{"compound": "SnCdAg2TeS2Se", "space_group": "Cm", "system": "under uniaxial strain of +2.4% in the [010] direction, other dimensions fixed", "method": "SCAN0", "calculated band gap [eV]": 1.6}
{"compound": "PtCo3Fe", "space_group": "P2_1/m", "system": "at p = 8 GPa", "method": "HSE06", "calculated band gap [eV]": 0.0}
{"compound": "Hg3Mg3Se4Te2", "space_group": "P3m1", "system": "at p = 1 GPa", "method": "HSE06", "calculated band gap [eV]": 0.4}
{"compound": "Ti4MoCu3", "space_group": "P4/mmm", "system": "-0.8% uniaxial strain along [100]", "method": "r²SCAN", "calculated band gap [eV]": 0.0}
{"compound": "Ga2PdF8", "space_group": "C2/m", "method": "SCAN0", "calculated band gap [eV]": 4.0}
{"compound": "Pd3Au2AgIn2", "space_group": "R3m", "method": "HSE06", "calculated band gap [eV]": 0.0}
{"compound": "Rh6Sc2B", "space_group": "Fm-3m", "method": "r2SCAN-L", "calculated band gap [eV]": 0.0}
{"compound": "ordered CaHf0.5Ti0.5O3", "space_group": "I4/m", "method": "QSGW", "calculated band gap [eV]": 5.9}